r2SCAN gives ScHf2AgN (P4/mmm) a size of the N NMR quadrupolar coupling C<sub>Q</sub> of 0.177 MHz and a highest N NQR frequency of 0.133 MHz.
r2SCAN predicts that Ti<sub>2</sub>NbPt (P4<sub>2</sub>/mmc, tetragonal) has a size of the Nb NMR quadrupolar coupling C<sub>Q</sub> of 96.6 MHz and a highest Nb NQR frequency of 16.1 MHz.
r²SCAN+U predicts that Ba<sub>2</sub>Co(SeO<sub>3</sub>)<sub>2</sub>Cl<sub>2</sub> (Pnnm, orthorhombic) has a size of the Cl NMR quadrupolar coupling C<sub>Q</sub> of 11.9 MHz and a highest Cl NQR frequency of 6.35 MHz.
r²SCAN+rVV10 predicts that C<sub>22</sub>H<sub>36</sub>N<sub>2</sub>O<sub>8</sub>S<sub>2</sub> (P-1, triclinic) has a size of the S NMR quadrupolar coupling C<sub>Q</sub> of 2.10 MHz and a highest S NQR frequency of 1.06 MHz.
r2SCAN gives CaPdAl<sub>3</sub> (P2<sub>1</sub>/m, monoclinic) a size of the Pd NMR quadrupolar coupling C<sub>Q</sub> of 41.3 MHz and a highest Pd NQR frequency of 11.4 MHz.
r²SCAN+rVV10 gives ScOCl (scandium oxychloride) (Pmmn, orthorhombic) a size of the O NMR quadrupolar coupling C<sub>Q</sub> of 0.139 MHz, a highest O NQR frequency of 0.038 MHz, an electric field gradient V<sub>zz</sub> at Cl of -3.00 ×10²¹ V/m², a Cl-site field-gradient asymmetry parameter of 0.60, a size of the Cl NMR quadrupolar coupling C<sub>Q</sub> of 5.93 MHz and a highest Cl NQR frequency of 3.14 MHz.
r2SCAN predicts that LaScPt<sub>2</sub> (Amm2, orthorhombic) has a size of the Sc NMR quadrupolar coupling C<sub>Q</sub> of 4.18 MHz and a highest Sc NQR frequency of 0.893 MHz.
r2SCAN predicts that CsLi<sub>2</sub>BS<sub>3</sub> (Pnma, orthorhombic) has a size of the Li NMR quadrupolar coupling C<sub>Q</sub> of 0.096 MHz, a highest Li NQR frequency of 0.056 MHz, an electric field gradient V<sub>zz</sub> at B of 2.40 ×10²¹ V/m², a B-site field-gradient asymmetry parameter of 0.13, a size of the B NMR quadrupolar coupling C<sub>Q</sub> of 2.35 MHz and a highest B NQR frequency of 1.18 MHz.